At the ωB97M-V//ωB97X-D3(BJ) level, an intermediate of the gas-phase insertion MoOCl3 + SiH2 → MoO(SiH2Cl)Cl2 (doublet, with both the old and the new bonds) (remark: not checked against measurements) shows an enthalpy relative to the separated reactants at 298 K of -219.2 kJ mol⁻¹. At the rev-vdW-DF2 level, Ir(CF3C(O)CC(CF3)O)(CO)2* → Ir(CO)2* + CF3C(O)CC(CF3)O* on Ir(211) shows a stretched Ir-C bond length in the TS geometry (bond breaking) of 2.56 angstrom, an imaginary frequency of the transition state (magnitude, rigid slab) of 64 cm-1, a net atomic Bader charges summed over the adsorbate in the transition state of -0.61 e and a change in forward activation energy on including zero-point energy of 0.01 eV. At the r²SCAN+rVV10 level, the coincidence interface of tetragonal MoSi2(110) with Ta-terminated WC-type TaN(0001) (matched at 4:9 surface cells, rotated by 0.1°, TaN strained by 2.8% and 2.5%) (remark: the same calculation in r2SCAN missed its lab check; an idealized interface) shows an adhesion work of 5.17 J/m². At the DFT-HSE06 level, zirconium on the aluminum site next to a missing aluminum atom in AlN (in the lowest form on its migration path) (remark: a rival form or path lies close; not checked against measurements) shows a relaxation volume ΔV_rel of the -2 charge state, Fermi energy at the valence band edge of 10.7 Å³ and a charge-state -2 relaxation volume, Fermi level pinned to the conduction band edge of -3.3 Å³. At the HSE06 ΔSCF on r²SCAN geometries level, an In atom (neighbours O at 2.02, 2.10, 2.12, 2.14 and 2.43 Å; nearest metal Zn at 2.89 Å; 2.45 Å from the defect) at an O vacancy (charge +2; the missing O was bonded to 2 In and 1 Zn; nearest metals Zn at 2.0 Å, In at 2.5 Å, In at 2.6 Å, Zn at 2.8 Å and Zn at 3.0 Å) in amorphous InGaZnO4 (cooled at 270 K/ps) (remark: not checked against measurements; a learned potential made the glass; includes a lasting rearrangement of the glass; without the cell's charged background, about 0.2 eV higher per unit of positive charge) shows an In 3d BE shift vs. mean In BE of the defect-free film of 0.21 eV. According to DFT (LDA), Hf0.5Zr0.5O2 (polar orthorhombic, No. 29) doped with Y and Ta on 6.25% and 6.25% of the cation sites respectively ((001) film at +2% biaxial strain, one quasi-random Hf14Zr14Y2Ta2O64 cell) (remark: not checked against measurements) has a mean static dielectric constant at fixed strain of 25.6, an out-of-plane static relative permittivity of the film, strain-clamped of 25.2, an orientationally averaged ε∞ of 5.34, a clamped static relative permittivity along a (long axis) of 22.0, a static dielectric constant along b at fixed strain of 29.4 and a static dielectric constant parallel to the polarization axis c at constant strain of 25.2. According to a mean-field microkinetic model on optB88-vdW//rev-vdW-DF2 (worse than guessing on published processes), thermal ALD of CoSi on Co/Si-terminated CoSi(100) from Co(CH2CHCH2)(CO)3, then Si2H6 (doses: 10 Pa for 2 s then 100 Pa for 10 s, with 5 s purges) (remark: this model missed its lab check; growth from the precursor alone may be false; the model has no sink for the precursor's carbon, so any that stays limits growth; no growth of CoSi, with solid C favoured; that may be false, as this functional puts deposition too far uphill; not yet steady) has a net Co GPC at 100 °C of 0.022 atoms/nm² and a net Si GPC at 100 °C of 0.044 atoms/nm². According to DFT-HSE06, Be migration by the interstitial mechanism in beta-Si3N4 [P63/m] (path: the lowest for long-range travel along one line, charge +2) (remark: a rival form or path lies close; not checked against measurements) has a volume of migration, defined as +∂Em/∂p of -3.6 Å³, a ∂Em/∂ε_biax in the (001) plane, tensile strain positive of 53 meV/%, a minimum strain derivative of the migration barrier over orientations, uniaxial stress along [100] (tensile strain positive) of -30 meV/% and a max. dE_m/dε over orientations (uniaxial stress ∥ [100], tensile ε > 0) of 82 meV/%.